Calculated properties

| compound | space group | system | method | result |
|---|---|---|---|---|
| Ag2Au2Sn | Cm | - | HSE06 hybrid DFT | density of states within about 0.4 eV of the Fermi energy 0.236 states/eV per atom; maximum zone-centre vibrational frequency of the computational cell 131.4 cm^-1; ΔE_mix vs. I4/m Ag4Sn and I4/m Au4Sn -36.55 meV/atom |
| MgY2Cu | P4/mmm | - | r2SCAN meta-GGA | density of states within about 0.2 eV of the Fermi energy 0.720 states/eV per atom; Fermi velocity averaged over the Fermi surface 3.932 10⁵ m/s; Drude plasma energy ħω_p averaged over directions 3.925 eV; unscreened plasma energy in the basal plane 3.928 eV; c-axis Drude plasma frequency 3.921 eV; orientationally averaged ρλ figure of merit 15.70 10⁻¹⁶ Ω m² |
| SrSbNO2 | Ima2 | - | r2SCAN meta-GGA | electron band mass 0.86 m_0 |
| GaAlTe3 | Cc | - | PET-MAD-S 1.6+D3(BJ) (machine-learned potential) | formation energy -0.47 eV/atom |
| LaNiAl3 | I4mm | - | SOGGA | stiffness matrix element C33 143.9 GPa; stiffness matrix element C44 55.57 GPa; Drude plasma energy ħω_p averaged over directions 4.295 eV; unscreened plasma energy in the basal plane 4.413 eV; c-axis Drude plasma frequency 4.050 eV; orientationally averaged ρλ figure of merit 13.61 10⁻¹⁶ Ω m² |
| NbTaSi2C4 | P3m1 | -0.8% [11-20] uniaxial strain | HSE06 hybrid DFT | density of states within about 0.2 eV of the Fermi energy 0.271 states/eV per atom; energy relative to the unstrained structure 0.842 meV/atom; uniaxial stress (+ tensile, − compressive) -2.801 GPa |
| MgCd2Zn3Se6 | P3m1 | - | B3LYP | calculated minimum vertical band gap 2.000 eV |
| SnSi7 | I-42m | -2% biaxial strain in the (001) plane | r2SCAN meta-GGA | calculated E_g 0.42 eV |